Simulation summary

crystal  system  functional  remark  result
amorphous Ga2O3  Ga atom (bonded to 4 O; 3.38 Å from the defect) at an O vacancy holding one H (charge +1; as H on metal; the missing O was bonded to 3 Ga; nearest metals Ga at 1.7 Å, Ga at 2.1 Å, Ga at 2.3 Å, Ga at 3.3 Å and Ga at 3.3 Å)  LAK on r2SCAN geometries  such values missed their lab check; a learned potential made the glass  C_Q (e²qQ/h) of ⁷¹Ga -12.0 MHz
amorphous In-Ga oxide (In:Ga = 1:5)  Ga atom (bonded to 4 O; 3.71 Å from the defect) at an O vacancy (charge +2; the missing O was bonded to 1 In and 2 Ga; nearest metals Ga at 1.9 Å, In at 2.2 Å, Ga at 2.3 Å, Ga at 3.2 Å and Ga at 3.3 Å)  r2SCAN meta-GGA  such values missed their lab check; a learned potential made the glass  C_Q (e²qQ/h) of ⁷¹Ga -22.1 MHz; η (EFG) 0.47
amorphous gallium-zinc oxide (5:1 Ga:Zn)  Ga atom (bonded to 4 O; 3.67 Å from the defect) at an O vacancy (charge 0; the missing O was bonded to 3 Ga; nearest metals Ga at 1.5 Å, Ga at 1.6 Å, Ga at 2.1 Å, Ga at 3.6 Å and Ga at 3.7 Å)  LAK on r2SCAN geometries  such values missed their lab check; a learned potential made the glass  C_Q (e²qQ/h) of ⁷¹Ga 24.9 MHz
amorphous indium-gallium oxide (1:2 In:Ga)  Ga atom (neighbours O at 1.81, 1.84, 1.86 and 1.90 Å; nearest metal In at 2.93 Å; 1.99 Å from the defect) at an O vacancy (charge +2; the missing O was bonded to 1 In and 2 Ga; nearest metals Ga at 1.7 Å, Ga at 2.0 Å, In at 2.5 Å, Ga at 3.0 Å and Ga at 3.0 Å)  r2SCAN meta-GGA  such values missed their lab check; a learned potential made the glass  C_Q (e²qQ/h) of ⁷¹Ga -14.1 MHz; η (EFG) 0.62
amorphous InGaZnO_x (In/Ga/Zn molar ratio 1/4/1)  Ga atom (bonded to 5 O; to 4 O without the defect; 3.96 Å from the defect) at interstitial H (charge -1; as H on metal; nearest metals Ga at 1.6 Å, Zn at 2.4 Å, Ga at 2.8 Å, Zn at 2.9 Å and Ga at 3.0 Å)  r2SCAN meta-GGA  such values missed their lab check; a learned potential made the glass; usually not the lowest form at this charge  C_Q (e²qQ/h) of ⁷¹Ga -12.0 MHz; η (EFG) 0.41